[DFT (PBEsol)] ZrSn₂S₂Se₄, P-on-Se substitution (site 4 of 4) in a sheet, 1 out of 12 (remark: doubtful): workfunction = 6.00 eV
[DFT (PBEsol)] TaIr₅(100) surface (space group Cmmm, no. 65), film thickness 5.8 Å: workfunction = 5.17 eV
[HSE12s] Y₃Al(111) surface (space group Pm-3m, no. 221), film thickness 10.9 Å: workfunction = 3.50 eV
[BEEF-vdW] La₂ScGe₂(100) surface (space group P4/mbm, no. 127), film thickness 11.2 Å: workfunction = 2.80 eV
[DFT (PBEsol)] L12 ZrPt3 (space group Pm-3m), (111) surface, 4.6 Å film: workfunction = 5.13 eV
[rev-vdW-DF2] Bi₃SeS₃(010) surface (space group P2₁/m, no. 11), film thickness 3.8 Å: workfunction = 4.68 eV
[r²SCAN+SOC] Sc4HfAl2 (space group R-3m), (10-11) surface, 8.2 Å film: workfunction = 2.88 eV
[r²SCAN+SOC] BaMg2Au (space group R3m), (11-20) surface, 9.6 Å film: workfunction = 2.90 eV
[mBEEF] Mg₃Zr₄(0001) surface (space group P6₃/m, no. 176), film thickness 5.0 Å: workfunction = 3.78 eV
[HSE06 hybrid DFT] CrB-type LaGa(100) surface, film thickness 8.9 Å: workfunction = 2.83 eV
[DFT (PBEsol)] CeRu₂P₂(100) surface (space group I4/mmm, no. 139), film thickness 4.0 Å: workfunction = 4.08 eV
[HSE06 hybrid DFT] Fe₂CuAl₃, film, in (110) orientation,, approximately 8 Å thick, with Au on the outermost Cu sites (remark: doubtful): workfunction = 4.72 eV
[HSE12s] Ru₂ZnO₆(100) surface (space group P4₂/mnm, no. 136), film thickness 9.1 Å (remark: doubtful: the run may have ended in a false, metastable or unconverged electronic or spin state): workfunction = 7.02 eV
[SOGGA] RhPt₂Ni₂Al₅(110) surface (space group P4/mmm, no. 123), film thickness 4.2 Å: workfunction = 4.89 eV
[DFT (PBEsol)] Cu2Ge (space group P4/nmm), (100) surface, 9.2 Å film: workfunction = 4.71 eV
[HSE06 hybrid DFT] TaMnPt₂(100) surface (space group I4/mmm, no. 139), film thickness 7.7 Å: workfunction = 4.53 eV
[DFT (PBEsol)] MnFePtNi₃(110) surface (space group P4mm, no. 99), film thickness 3.7 Å: workfunction = 4.91 eV
[DFT (PBEsol)] Rh₅Ge₂Si(100) surface (space group Pbam, no. 55), film thickness 10.7 Å: workfunction = 4.59 eV
[DFT (PBEsol)] In₅Sn₆(110) surface (space group C2/m, no. 12), film thickness 10.8 Å: workfunction = 4.07 eV
[DFT (PBEsol)] Ta5WMo4 (space group P4/mmm), (110) surface, 6.8 Å film: workfunction = 4.76 eV
[HSE06 hybrid DFT] SrMgPd4Sn2 (space group R-3m), (11-20) surface, 4.5 Å film: workfunction = 3.74 eV
[r2SCAN meta-GGA] GaAlAs₂(100) surface (space group Imm2, no. 44), film thickness 7.4 Å: workfunction = 5.56 eV
[HISS] indium antimonide, film, in (110) orientation,, approximately 8 Å thick, with N on the outermost Sb sites (remark: doubtful: this k-mesh is coarse for a metal): workfunction = 4.41 eV
[HSE12s] La₃Pd₂NiSn₃(10-10) surface (space group P-62m, no. 189), film thickness 13.1 Å: workfunction = 2.70 eV